Simulation summary

Compound & Symmetry & Case & Functional & Result & observed \\
\hline
ε-GaTe & - & 2D sheet, 3 ML & r2SCAN+D3(BJ) & mean nearest-neighbour (NN) spacing 2.546 angstrom; height difference Δz between the highest and lowest atoms 21.92 angstrom; average layer spacing d_avg 8.488 angstrom & - \\
Ge4 Hf1 Si4 Ti2 Zr1 & P2, #3 & - & r²SCAN & ρ_calc 6.629 g/cm3; mean nearest-neighbour (NN) spacing 2.601 angstrom; cell parameter a 6.185 angstrom; length of lattice vector b 5.027 angstrom; c-axis length 6.192 angstrom; ∠(a, c) of the conventional cell 91.39 degrees & - \\
Al4 As2 P1 Sb1 & P-42m, #111 & - & PET-OMat-S+D3(BJ) (machine-learned potential) & Voigt–Reuss–Hill shear modulus 36.30 GPa; VRH Young's modulus 93.05 GPa; Γ-point frequency of the computational cell's topmost phonon branch 390.8 cm-1; energy relative to the composition-weighted average of Al4As3P and Al4Sb3P in their P-43m forms 20.73 meV/atom & - \\
Cd1 O1 & F-43m, #216 & (110)-oriented surface, d_slab = 7.3 Å & HSE06 & E_vac − E_CBM 4.85 eV & - \\
C1 Na1 & Immm, #71 & - & GGA-PBE & B0 29 GPa & - \\
Hg5Se4Te & I-4m2 & (100) surface, 6.6 Å film & GGA-PBEsol & ionization potential (IP) 5.10 eV & - \\
PbSi2Ge3 & P3m1 & (11-20) surface, 6.2 Å film & GGA-PBEsol & DOS near EF (about ±0.2 eV) 0.370 states/eV per atom & - \\
Ti & P6/mmm, #191 & (0001)-oriented surface, d_slab = 14.9 Å & MEAM (force field) & surface energy 1.86 J m-2 & Ti (phase not stated): mean surface energy 1.7 J/m² (high temperature, printed temperature unit doubtful) \\